Simulation summary

With r2SCAN, we obtain for Al₆PtRu₅ (#71) a volume of 13.3 Å³ per atom.